crystal	symmetry	case	functional	remark	result
TiBi₂	Fddd	(010)-oriented surface, top layer Bi, then Ti₂Bi₂	r2SCAN	-	γ_surf 0.72 J/m²
GaAl₂P₃	Cc	P vacancy (V_P), site 4a at 0.37 0.42 0.13	r2SCAN with HSE06 band edges	further charges may be stable	unpaired electron count at charge +3 0.00; unpaired electron count at charge +1 0.00; unpaired electron count at charge 0 1; unpaired electron count at charge -1 0.00
cubic scandium oxide	-	Mg-Al pair (Mg_Sc–Al_Sc)	PBE0	the host may rearrange around Al_Sc–Mg_Sc(+1); the host may rearrange around Mg_Sc(+1)	binding energy for (Al_Sc–Mg_Sc)⁺ from Al_Sc⁰ + Mg_Sc⁺ (positive means attraction) 0.27 eV
Ge₂SeS	Pmc2₁	(110)-oriented surface, top layer SeS, then Ge, from the bulk band edges	HSE06	-	electron affinity 4.01 eV
rubidium metavanadate	Pbcm	(010)-oriented surface, top layer O, then Rb, from the bulk band edges	HSE06	-	electron affinity 2.82 eV
Cu₂BeSiTe₄	I4̄2m	substitutional N on the Te site (N_Te)	HSE06	-	trap level E_t − E_v (-/0) 0.04 eV; trap depth E_c − E_t (-/0) 0.78 eV
Ga₇AlP₈	F4̄3m	P-on-Ga antisite (P_Ga), site 4a at 0 0 0	r2SCAN with HSE06 band edges	-	ZPL energy for hole capture by the 0 charge state 1.30 eV; relaxation energy for hole capture in charge state 0 0.21 eV; mean phonon energy ħω for hole capture at q = 0 34 meV; Huang–Rhys factor (lower bound) for hole capture in the 0 charge state 6.0; classical hole capture barrier (q = 0) 1.45 eV; PL band maximum ħω_max for radiative capture of a VBM hole in charge state 0 1.10 eV
Zn₂OS	I4̄2d	S vacancy (V_S)	r2SCAN with HSE06 band edges	further charges may be stable	trap level E_t − E_v (0/2+) 1.87 eV; trap depth E_c − E_t (0/2+) 0.68 eV
Ge₅Si₁₁	Cm	Si vacancy (V_Si), site 2a at 1.0 0 0.5	DD-RSH-CAM	-	trap level E_t − E_v (-/0) 0.58 eV; trap depth E_c − E_t (-/0) 0.39 eV; trap level E_t − E_v (2-/-) 0.90 eV; trap depth E_c − E_t (2-/-) 0.08 eV
GdTi₀.₅Mn₀.₅O₃	Pnma	chemically disordered alloy	r2SCAN+U	-	mean magnitude of m_s(Gd) inside atomic spheres 6.83 Bohr magnetons; mean magnitude of m_s(Mn) inside atomic spheres 4.10 Bohr magnetons; mean magnitude of m_s(Ti) inside atomic spheres 0.06 Bohr magnetons
HZO	Pc	vacancy-vacancy pair (V_Zr–V_O), an ordered alloy	HSE06	v_Zr can rearrange into a lower defect	binding energy for (V_O–V_Zr)²⁻ from V_O²⁺ + V_Zr⁴⁻ (positive means attraction) 3.00 eV; binding energy for (V_O–V_Zr)³⁻ from V_O⁺ + V_Zr⁴⁻ (positive means attraction) 1.71 eV; binding energy for (V_O–V_Zr)⁴⁻ from V_O⁰ + V_Zr⁴⁻ (positive means attraction) 0.19 eV
In₆Se₇	P2₁/m	(101̄)-oriented surface, top layer Se, then Se and In	r2SCAN+rVV10	-	outward relaxation of surface Se atoms relative to the slab center -0.06 Å